Relaxed structures from a DFT study of interstitial H near the interface of Al2O3 on cation-terminated In0.5Ga0.5As(001)

They can include metastable forms and reference structures, such as a clean host or a free molecule. Learned potentials proposed many of the starting structures, and made any amorphous part.

A periodic cell (Al58As48Ga28H3In28O98, charge -1), relaxed in r2SCAN:
263
Lattice="11.849 0 0 0 11.7451 0 0.4268 0.5867 31.418" pbc="T T T"
In 6.545 5.649 0.014
In 0.529 0.121 0.075
Ga 9.105 3.138 0.077
O 7.909 10.6 0.133
Ga 2.676 3.348 0.252
In 11.46 6.591 0.26
In 6.171 0.048 0.511
Ga 9.002 9.282 0.842
Ga 2.948 9.159 0.859
As 4.41 4.763 1.528
As 7.68 1.824 1.668
As 10.27 4.713 1.656
As 7.556 7.479 1.749
As 1.72 1.687 1.84
As 1.572 7.465 1.829
As 10.581 10.788 1.877
As 4.442 10.622 2.033
In 0.065 3.227 3.121
In 5.949 3.28 3.081
Ga 9.056 0.373 3.223
Ga 3.127 6.091 3.2
Ga 8.907 6.082 3.241
In 6.026 8.96 3.301
In 0.109 9.119 3.309
Ga 3.032 0.354 3.41
As 1.71 4.639 4.637
As 7.666 10.548 4.625
As 4.491 1.807 4.724
As 10.336 1.844 4.72
As 7.546 4.639 4.696
As 4.357 7.594 4.746
As 10.322 7.578 4.672
As 1.705 10.551 4.798
In 6.063 0.248 6.136
In 0.116 6.131 6.12
Ga 8.983 9.079 6.132
In 11.91 0.313 6.172
Ga 3.06 3.222 6.162
Ga 8.944 3.233 6.186
In 5.999 6.137 6.182
Ga 3.048 9.087 6.235
As 7.613 1.734 7.645
As 1.691 1.761 7.63
As 4.401 4.675 7.647
As 10.344 4.69 7.617
As 1.669 7.605 7.645
As 7.605 7.636 7.617
As 10.325 10.549 7.616
As 4.442 10.563 7.639
Ga 3.053 0.282 9.088
Ga 8.976 0.262 9.103
In 6.007 3.207 9.111
In 11.924 3.212 9.108
Ga 3.04 6.141 9.098
Ga 8.982 6.165 9.072
In 6.007 9.082 9.121
In 11.906 9.079 9.1
As 7.62 4.705 10.543
As 1.66 10.564 10.537
As 4.405 1.743 10.568
As 10.342 1.722 10.575
As 1.658 4.711 10.562
As 4.415 7.578 10.567
As 10.335 7.591 10.577
As 7.612 10.546 10.574
In 6.044 0.308 12.039
Ga 3.025 3.235 11.993
Ga 8.983 3.236 12.009
Ga 2.998 9.048 11.963
Ga 8.954 9.046 12.029
In 11.932 0.257 12.076
In 6.041 6.147 12.074
In 11.929 6.145 12.096
As 4.383 10.509 13.35
As 1.646 1.833 13.474
As 7.623 1.826 13.489
As 10.347 4.641 13.547
As 4.409 4.656 13.476
As 1.657 7.658 13.541
As 10.305 10.49 13.489
As 7.646 7.591 13.569
Ga 3.067 0.288 14.739
Ga 8.983 0.298 14.888
Ga 3.042 6.122 14.917
In 5.98 9.144 14.89
In 5.956 3.201 15.022
In 11.919 3.218 15.116
Ga 9.004 6.065 15.072
In 11.788 8.995 15.069
As 1.589 10.716 16.18
As 4.494 1.464 16.323
As 7.455 10.77 16.291
As 4.493 7.554 16.352
As 10.367 1.572 16.496
As 7.649 4.53 16.534
As 1.757 4.722 16.471
As 10.37 7.435 16.677
Ga 2.889 9.051 17.353
Ga 8.755 9.12 17.492
Ga 3.054 2.908 17.607
In 6.413 6.439 17.779
In 0.414 0.464 18.042
Ga 8.881 2.77 18.046
O 1.503 8.024 18.104
In 6.116 0.4 18.295
In 0.507 6.2 18.316
O 7.368 8.165 18.362
O 1.594 2.127 18.544
O 7.923 1.398 18.921
O 4.319 3.368 18.887
H 9.625 3.699 19.037
O 2.829 10.027 19.005
O 8.745 10.159 19.107
O 4.365 0.722 19.535
O 3.341 6.034 19.478
Al 1.372 9.016 19.548
O 5.736 10.255 19.641
O 0.693 4.616 19.731
Al 7.22 9.288 19.746
Al 4.56 4.855 19.759
O 6.046 5.859 19.76
O 11.522 9.355 19.809
Al 1.153 2.955 20.046
O 11.648 11.78 19.976
Al 10.176 10.666 20.143
Al 4.034 10.812 20.081
O 11.783 6.943 20.44
Al 4.454 2.274 20.534
O 6.332 2.406 20.644
Al 7.938 1.499 20.793
O 11.485 2.482 20.814
O 2.263 8.309 20.898
O 2.593 2.971 21.033
Al 3.098 6.809 20.979
O 9.513 0.457 21.126
Al 0.467 5.499 21.229
O 7.211 8.197 21.181
Al 6.211 6.697 21.343
Al 11.034 8.34 21.307
O 4.728 4.073 21.356
O 9.61 9.5 21.371
O 8.591 3.07 21.571
O 3.119 10.632 21.639
Al 11.517 0.85 21.685
Al 6.656 3.647 21.909
Al 10.322 3.253 21.952
O 2.126 5.661 21.974
O 4.561 6.921 21.959
O 7.241 11.991 21.997
O 4.327 1.329 22.084
O 10.984 4.889 22.231
O 1.357 0.879 22.43
Al 3.1 4.066 22.401
O 6.928 5.42 22.354
Al 2.185 9.266 22.41
O 9.933 7.386 22.462
Al 8.528 8.55 22.475
O 0.365 9.046 22.498
Al 8.972 11.543 22.808
Al 5.778 0.752 22.925
Al 3.069 12.026 22.88
O 10.886 11.437 23.011
O 11.103 2.298 23.237
O 6.421 2.6 23.324
Al 10.316 6.023 23.473
H 4.555 11.242 23.504
O 1.66 3.746 23.603
O 2.917 8.102 23.583
O 8.579 9.984 23.637
O 4.184 4.747 23.694
Al 1.178 2.031 23.801
Al 3.853 6.562 23.777
O 7.65 7.7 23.827
Al 11.854 10.231 23.783
O 8.923 1.232 23.925
Al 7.278 6.001 24.029
O 1.832 10.33 24.034
O 8.978 5.204 24.248
O 2.872 1.327 24.396
O 11.789 6.361 24.429
Al 7.418 1.857 24.543
O 6.393 0.467 24.608
Al 1.231 5.11 24.702
O 5.343 6.83 24.686
Al 10.391 1.704 24.886
Al 2.462 8.987 25.047
Al 8.222 8.966 25.078
O 12.162 1.482 25.246
Al 5.075 4.595 25.218
O 6.828 4.768 25.223
O 2.666 5.967 25.235
O 11.07 9.577 25.221
O 6.425 9.554 25.435
O 9.518 7.601 25.55
Al 8.584 4.166 25.71
Al 11.452 7.785 25.676
O 10.295 3.386 25.781
Al 3.757 1.441 25.92
Al 5.453 8.161 25.859
O 4.679 3.01 26.005
Al 6.187 11.212 26.015
O 7.892 2.543 26.053
O 1.299 8.336 26.185
O 3.782 8.753 26.183
O 9.802 0.526 26.279
O 1.086 4.324 26.303
O 4.66 11.826 26.649
O 8.643 9.734 26.685
Al 10.341 10.529 26.676
Al 0.802 1.065 26.844
O 4.572 5.366 26.875
Al 2.662 5.131 26.995
O 11.181 6.592 27.039
Al 9.417 6.681 27.042
Al 11.477 3.679 27.084
O 6.613 7.473 27.071
O 12.149 11.193 27.055
O 2.453 1.489 27.163
O 8.747 5.08 27.247
Al 8.519 1.325 27.377
O 7.028 12.067 27.364
Al 2.65 8.114 27.56
Al 4.888 3.691 27.746
O 11.611 2.086 27.881
O 1.964 6.477 27.965
Al 7.677 8.857 28.021
Al 5.629 6.35 28.106
O 3.132 3.844 28.213
O 10.871 9.472 28.206
Al 12.154 6.23 28.428
O 4.204 7.574 28.396
O 6.104 9.709 28.439
Al 5.451 12.175 28.425
O 4.95 2.15 28.544
O 8.804 2.715 28.534
O 6.291 4.648 28.48
O 8.906 7.488 28.463
Al 0.424 10.419 28.6
Al 8.034 4.26 28.711
O 11.79 4.52 28.684
O 2.022 9.546 28.672
Al 3.116 1.994 28.788
O 9.301 12.104 28.865
Al 10.662 1.396 29.247
O 3.744 11.95 29.216
Al 5.23 8.573 29.421
Al 10.031 8.502 29.451
O 8.485 9.541 29.502
O 6.214 7.123 29.745
O 11.485 7.207 29.668
O 11.84 11.772 29.722
Al 3.066 10.491 29.769
Al 8.102 11.198 29.777
O 1.752 2.174 29.947
O 6.528 12.033 29.902
Al 0.664 3.574 30.028
O 8.346 4.777 30.437
O 10.928 2.693 30.571
O 4.22 9.388 30.585
H 4.142 3.305 30.695
O 1.499 4.692 31.089
O 10.477 8.802 31.184
O 2.166 10.763 31.261

A periodic cell (Al58As48Ga28H3In28O98, charge +1), relaxed in r2SCAN:
263
Lattice="11.849 0 0 0 11.7451 0 0.4268 0.5867 31.418" pbc="T T T"
In 0.523 0.104 0.044
Ga 9.116 3.122 0.076
O 7.913 10.584 0.13
Ga 2.667 3.324 0.228
In 11.477 6.57 0.246
In 6.176 0.032 0.5
Ga 2.952 9.141 0.844
Ga 9.011 9.266 0.823
As 4.414 4.744 1.513
As 7.688 1.804 1.665
As 10.28 4.702 1.652
As 7.566 7.456 1.73
As 1.722 1.659 1.825
As 1.583 7.445 1.823
As 10.585 10.775 1.869
As 4.446 10.606 2.025
In 0.075 3.209 3.097
In 5.955 3.266 3.058
Ga 9.062 0.358 3.215
Ga 3.143 6.074 3.184
Ga 8.916 6.068 3.226
In 6.037 8.938 3.271
In 0.119 9.103 3.286
Ga 3.037 0.337 3.396
As 1.716 4.626 4.618
As 7.664 10.532 4.61
As 4.489 1.803 4.707
As 10.34 1.84 4.707
As 7.55 4.626 4.68
As 4.363 7.588 4.732
As 10.322 7.578 4.656
As 1.707 10.535 4.785
In 6.067 0.24 6.111
In 11.915 0.305 6.148
In 0.125 6.124 6.089
Ga 8.987 9.073 6.123
Ga 3.064 3.214 6.151
Ga 8.951 3.23 6.174
In 6.007 6.128 6.16
Ga 3.056 9.075 6.224
As 7.607 1.733 7.623
As 1.689 1.756 7.613
As 4.398 4.681 7.629
As 10.345 4.705 7.595
As 1.662 7.601 7.626
As 7.602 7.633 7.601
As 4.436 10.573 7.62
As 10.321 10.558 7.6
Ga 3.051 0.283 9.085
Ga 8.977 0.27 9.093
In 6.01 3.208 9.092
In 11.931 3.221 9.082
Ga 3.037 6.14 9.088
Ga 8.988 6.17 9.064
In 6.01 9.086 9.098
In 11.904 9.082 9.079
As 10.333 1.756 10.548
As 1.647 4.721 10.549
As 7.616 4.713 10.518
As 4.396 7.602 10.535
As 1.643 10.573 10.522
As 4.393 1.764 10.553
As 10.328 7.612 10.564
As 7.596 10.566 10.55
In 6.039 0.327 12.031
Ga 3.019 3.251 11.997
Ga 8.983 3.258 12.007
In 6.043 6.171 12.032
Ga 2.98 9.052 11.958
Ga 8.943 9.072 12.021
In 11.926 0.286 12.055
In 11.926 6.159 12.091
As 4.359 10.535 13.319
As 4.421 4.687 13.441
As 1.62 1.866 13.468
As 7.608 1.855 13.47
As 10.315 4.694 13.542
As 7.611 7.63 13.53
As 1.636 7.68 13.536
As 10.283 10.542 13.458
Ga 3.045 0.299 14.735
Ga 8.959 0.328 14.901
Ga 3.071 6.155 14.898
In 5.957 9.173 14.877
In 5.972 3.249 15.022
In 11.844 3.215 15.113
Ga 8.999 6.16 15.088
In 11.735 9.016 15.057
As 1.545 10.744 16.152
As 4.525 1.461 16.277
As 7.4 10.812 16.278
As 1.823 4.641 16.377
As 4.476 7.596 16.357
As 10.343 1.578 16.522
As 7.661 4.569 16.527
As 10.351 7.506 16.671
Ga 2.87 9.12 17.347
Ga 8.73 9.151 17.498
Ga 3.073 2.827 17.626
In 6.415 6.459 17.776
In 0.41 0.445 18.071
Ga 8.871 2.784 18.083
O 1.511 8.037 18.081
In 6.12 0.403 18.354
O 7.338 8.197 18.353
In 1.246 6.037 18.486
O 1.595 2.112 18.564
O 7.923 1.395 18.935
O 4.292 3.399 18.885
O 2.779 10.073 18.996
H 9.586 3.732 19.066
O 8.716 10.184 19.105
O 4.343 0.748 19.517
O 3.222 6.025 19.526
Al 1.341 8.999 19.557
O 5.715 10.28 19.636
O 5.952 5.92 19.743
O 0.708 4.557 19.821
Al 4.52 4.864 19.783
Al 7.2 9.301 19.759
O 11.492 9.34 19.782
O 11.642 11.765 19.99
Al 1.156 2.89 20.105
Al 4.001 10.835 20.081
Al 10.164 10.655 20.15
O 11.941 6.967 20.498
Al 4.451 2.28 20.563
O 6.327 2.408 20.644
Al 7.934 1.484 20.815
O 11.462 2.454 20.825
O 2.321 8.353 20.883
O 9.505 0.441 21.14
O 2.612 2.937 21.059
Al 3.068 6.828 21.076
O 7.198 8.198 21.177
Al 0.455 5.486 21.293
Al 11.05 8.321 21.302
O 4.712 4.078 21.36
Al 6.205 6.699 21.354
O 9.606 9.477 21.358
O 8.579 3.057 21.584
O 3.116 10.652 21.64
Al 11.496 0.836 21.718
Al 6.679 3.632 21.926
Al 10.309 3.239 21.973
O 2.13 5.64 22.026
O 4.56 6.891 21.972
O 7.229 11.974 21.998
O 4.337 1.31 22.088
O 10.957 4.875 22.25
O 6.925 5.411 22.342
O 1.349 0.871 22.437
Al 3.098 4.042 22.436
O 9.942 7.369 22.443
Al 2.191 9.284 22.415
Al 8.535 8.535 22.471
O 0.375 9.066 22.475
Al 8.963 11.53 22.826
Al 5.774 0.724 22.943
Al 3.066 12.024 22.891
O 10.873 11.422 23.03
O 11.096 2.273 23.242
O 6.415 2.584 23.335
Al 10.295 6.024 23.494
H 4.548 11.231 23.515
O 1.65 3.728 23.613
O 2.915 8.083 23.569
O 8.579 9.966 23.634
O 4.19 4.716 23.718
Al 1.172 2.014 23.819
Al 3.849 6.535 23.823
O 7.66 7.681 23.813
Al 11.855 10.219 23.789
O 8.909 1.226 23.93
Al 7.249 5.994 24.038
O 1.839 10.318 24.036
O 8.961 5.19 24.249
O 2.87 1.317 24.402
O 11.789 6.35 24.424
Al 7.406 1.843 24.564
O 6.39 12.191 24.619
Al 1.226 5.1 24.71
O 5.367 6.826 24.674
Al 10.385 1.682 24.894
Al 2.465 8.966 25.043
Al 8.225 8.944 25.076
Al 5.086 4.514 25.226
O 6.825 4.735 25.22
O 2.664 5.957 25.238
O 11.072 9.555 25.219
O 12.156 1.462 25.255
O 6.433 9.533 25.434
O 9.522 7.574 25.538
Al 8.585 4.146 25.706
Al 11.457 7.769 25.678
O 10.294 3.368 25.774
Al 3.751 1.399 25.932
Al 5.461 8.144 25.861
O 4.692 2.952 26.02
Al 6.186 11.183 26.023
O 7.89 2.526 26.075
O 1.303 8.316 26.181
O 3.786 8.728 26.174
O 9.796 0.501 26.275
O 1.09 4.307 26.306
O 8.647 9.705 26.687
Al 10.341 10.505 26.679
O 4.653 11.785 26.658
Al 0.794 1.044 26.855
O 4.58 5.323 26.864
Al 2.667 5.106 27.001
O 11.185 6.571 27.034
Al 9.42 6.656 27.035
Al 11.475 3.662 27.079
O 6.624 7.444 27.065
O 12.14 11.171 27.054
O 2.448 1.46 27.171
O 8.757 5.05 27.247
Al 8.517 1.289 27.376
O 7.02 12.045 27.368
Al 2.65 8.092 27.553
Al 4.894 3.656 27.757
O 11.61 2.075 27.885
O 1.968 6.455 27.966
Al 7.683 8.823 28.022
Al 5.639 6.316 28.092
O 3.137 3.818 28.217
O 10.87 9.448 28.208
Al 12.157 6.21 28.421
O 4.211 7.544 28.379
O 6.111 9.68 28.437
Al 5.444 12.144 28.428
O 8.862 2.678 28.548
O 6.308 4.61 28.474
O 8.912 7.458 28.46
O 4.951 2.12 28.562
Al 0.414 10.406 28.603
Al 8.055 4.222 28.705
O 11.786 4.503 28.682
O 2.014 9.522 28.668
Al 3.116 1.966 28.791
O 9.288 12.061 28.854
Al 10.611 1.41 29.232
O 3.737 11.924 29.222
Al 5.229 8.543 29.411
Al 10.036 8.472 29.449
O 8.483 9.499 29.517
O 6.213 7.091 29.736
O 11.485 7.181 29.665
O 11.817 11.77 29.713
Al 3.059 10.461 29.761
Al 8.095 11.158 29.77
O 6.523 11.998 29.903
O 1.762 2.164 29.959
Al 0.659 3.556 30.02
O 8.352 4.745 30.435
O 10.928 2.68 30.58
O 4.216 9.358 30.577
H 4.163 3.304 30.694
O 1.489 4.675 31.092
O 10.494 8.781 31.184
O 2.159 10.737 31.257
In 6.982 6.206 31.41

A periodic cell (Al58As48Ga28H3In28O98, net moment 1 μB), relaxed in r2SCAN:
263
Lattice="11.849 0 0 0 11.7451 0 0.4268 0.5867 31.418" pbc="T T T"
In 6.552 5.638 0.004
In 0.518 0.124 0.054
Ga 9.112 3.137 0.08
O 7.908 10.598 0.129
Ga 2.67 3.341 0.239
In 11.469 6.587 0.253
In 6.173 0.047 0.503
Ga 9.005 9.281 0.83
Ga 2.946 9.162 0.851
As 4.41 4.761 1.521
As 7.682 1.821 1.669
As 10.274 4.716 1.657
As 7.561 7.475 1.741
As 1.717 1.679 1.832
As 1.576 7.464 1.827
As 10.58 10.79 1.872
As 4.443 10.624 2.029
In 0.069 3.226 3.109
In 5.949 3.281 3.07
Ga 9.056 0.372 3.22
Ga 3.133 6.092 3.192
Ga 8.909 6.084 3.236
In 6.03 8.957 3.285
In 0.11 9.121 3.297
Ga 3.033 0.354 3.403
As 1.713 4.639 4.629
As 7.664 10.546 4.62
As 4.49 1.811 4.718
As 10.338 1.848 4.715
As 7.548 4.638 4.691
As 4.361 7.599 4.74
As 10.324 7.584 4.667
As 1.706 10.549 4.793
In 6.064 0.251 6.127
In 0.119 6.133 6.108
Ga 8.985 9.082 6.129
In 11.912 0.316 6.161
Ga 3.061 3.225 6.158
Ga 8.946 3.236 6.184
In 6.002 6.14 6.172
Ga 3.052 9.088 6.232
As 7.613 1.734 7.639
As 1.692 1.761 7.624
As 4.402 4.683 7.641
As 10.346 4.699 7.611
As 1.67 7.605 7.639
As 7.606 7.637 7.612
As 4.442 10.57 7.634
As 10.326 10.556 7.611
Ga 3.053 0.286 9.092
Ga 8.978 0.267 9.105
In 6.009 3.212 9.104
In 11.928 3.217 9.1
Ga 3.042 6.145 9.1
Ga 8.984 6.17 9.074
In 6.01 9.086 9.116
In 11.907 9.083 9.092
As 7.619 4.709 10.539
As 1.656 10.565 10.533
As 10.344 1.734 10.569
As 4.406 1.753 10.563
As 1.657 4.714 10.559
As 4.415 7.588 10.562
As 10.337 7.601 10.573
As 7.612 10.549 10.571
In 6.045 0.315 12.04
Ga 3.026 3.241 12.001
Ga 8.986 3.244 12.013
Ga 2.995 9.052 11.97
Ga 8.955 9.053 12.038
In 11.931 0.264 12.076
In 6.043 6.155 12.074
In 11.93 6.152 12.098
As 4.382 10.518 13.344
As 1.643 1.84 13.472
As 7.624 1.833 13.483
As 4.41 4.667 13.474
As 10.345 4.653 13.547
As 1.656 7.662 13.542
As 10.306 10.5 13.49
As 7.649 7.595 13.568
Ga 3.067 0.293 14.75
Ga 8.983 0.31 14.901
Ga 3.044 6.128 14.932
In 5.976 9.15 14.892
In 5.967 3.216 15.025
In 11.915 3.223 15.123
Ga 9.007 6.076 15.091
In 11.788 9.003 15.077
As 1.585 10.725 16.182
As 4.502 1.478 16.313
As 7.444 10.78 16.286
As 4.493 7.564 16.356
As 10.368 1.58 16.501
As 7.652 4.54 16.541
As 1.756 4.72 16.47
As 10.376 7.449 16.682
Ga 2.89 9.063 17.361
Ga 8.753 9.131 17.505
Ga 3.056 2.905 17.623
In 6.413 6.448 17.792
In 0.414 0.462 18.059
Ga 8.885 2.774 18.063
O 1.503 8.037 18.102
In 6.119 0.409 18.326
In 0.545 6.2 18.347
O 7.367 8.176 18.366
O 1.594 2.128 18.547
O 7.93 1.398 18.926
O 4.322 3.375 18.886
H 9.626 3.714 19.042
O 2.828 10.039 19.006
O 8.742 10.173 19.107
O 4.356 0.731 19.527
O 3.323 6.034 19.478
Al 1.37 9.026 19.553
O 5.74 10.272 19.64
O 0.695 4.611 19.741
Al 4.551 4.86 19.764
O 6.035 5.866 19.761
Al 7.221 9.296 19.759
O 11.518 9.356 19.806
O 11.647 11.782 19.983
Al 1.152 2.949 20.057
Al 4.031 10.822 20.088
Al 10.175 10.67 20.152
O 11.788 6.94 20.439
Al 4.452 2.278 20.543
O 6.331 2.401 20.642
Al 7.939 1.496 20.805
O 11.479 2.481 20.811
O 2.264 8.313 20.896
O 2.597 2.968 21.034
Al 3.092 6.811 20.985
O 9.512 0.455 21.132
Al 0.464 5.496 21.241
O 7.205 8.2 21.184
Al 11.031 8.338 21.307
O 4.727 4.071 21.356
Al 6.207 6.698 21.35
O 9.602 9.494 21.364
O 8.588 3.07 21.57
O 3.118 10.631 21.639
Al 11.512 0.857 21.703
Al 6.657 3.644 21.91
Al 10.317 3.254 21.955
O 2.124 5.659 21.977
O 4.557 6.917 21.959
O 7.238 11.984 21.997
O 4.328 1.317 22.08
O 10.979 4.888 22.236
O 1.358 0.88 22.431
Al 3.097 4.065 22.407
O 6.925 5.418 22.353
Al 2.184 9.265 22.413
O 9.933 7.384 22.459
Al 8.527 8.547 22.479
O 0.363 9.046 22.494
Al 8.968 11.541 22.817
Al 5.776 0.745 22.929
Al 3.068 12.021 22.884
O 10.882 11.432 23.016
O 11.101 2.286 23.228
O 6.418 2.594 23.323
Al 10.311 6.025 23.48
H 4.553 11.239 23.506
O 1.657 3.744 23.602
O 2.916 8.099 23.582
O 8.579 9.979 23.639
O 4.185 4.743 23.694
Al 1.184 2.028 23.807
Al 3.852 6.559 23.784
O 7.65 7.695 23.825
Al 11.852 10.226 23.786
O 8.916 1.236 23.925
Al 7.272 5.998 24.032
O 1.833 10.328 24.032
O 8.974 5.201 24.246
O 2.874 1.326 24.396
O 11.79 6.36 24.427
O 6.39 0.463 24.61
Al 7.411 1.856 24.551
Al 1.231 5.11 24.704
O 5.348 6.825 24.685
Al 10.391 1.698 24.884
Al 2.463 8.984 25.048
Al 8.222 8.96 25.081
O 12.161 1.481 25.246
Al 5.075 4.584 25.219
O 6.827 4.757 25.221
O 2.669 5.963 25.236
O 11.07 9.571 25.221
O 6.426 9.548 25.436
O 9.518 7.593 25.547
Al 8.585 4.16 25.707
Al 11.454 7.782 25.677
O 10.295 3.382 25.772
Al 3.756 1.435 25.923
Al 5.455 8.155 25.861
O 4.68 3.001 26.006
Al 6.183 11.204 26.014
O 7.89 2.539 26.064
O 1.3 8.332 26.184
O 3.783 8.748 26.182
O 9.8 0.518 26.272
O 1.087 4.322 26.303
O 8.644 9.726 26.689
Al 10.341 10.522 26.677
O 4.655 11.817 26.65
Al 0.797 1.064 26.846
O 4.576 5.359 26.876
Al 2.664 5.127 26.997
O 11.183 6.587 27.036
Al 9.418 6.673 27.04
Al 11.474 3.679 27.078
O 6.617 7.466 27.071
O 12.144 11.19 27.053
O 2.45 1.486 27.163
O 8.756 5.067 27.247
Al 8.518 1.309 27.37
O 7.022 12.061 27.362
Al 2.65 8.112 27.559
Al 4.892 3.684 27.746
O 11.608 2.089 27.88
O 1.966 6.474 27.966
Al 7.679 8.845 28.023
Al 5.634 6.34 28.104
O 3.135 3.84 28.215
O 10.871 9.467 28.208
Al 12.156 6.227 28.424
O 4.206 7.569 28.393
O 6.11 9.703 28.445
Al 5.447 12.169 28.422
O 4.951 2.144 28.545
O 8.849 2.698 28.54
O 6.304 4.634 28.476
O 8.909 7.477 28.462
Al 0.416 10.425 28.603
Al 8.049 4.241 28.707
O 11.787 4.519 28.682
O 2.016 9.545 28.671
Al 3.116 1.99 28.785
O 9.291 12.083 28.852
Al 10.622 1.421 29.232
O 3.741 11.947 29.216
Al 5.229 8.567 29.42
Al 10.034 8.493 29.45
O 8.484 9.524 29.512
O 6.211 7.113 29.745
O 11.485 7.2 29.667
O 11.819 11.785 29.715
Al 3.061 10.487 29.765
Al 8.095 11.181 29.77
O 6.526 12.028 29.9
O 1.757 2.177 29.951
Al 0.66 3.572 30.022
O 8.351 4.763 30.437
O 10.926 2.696 30.577
O 4.216 9.384 30.583
H 4.152 3.309 30.695
O 1.493 4.69 31.091
O 10.485 8.797 31.185
O 2.161 10.763 31.257
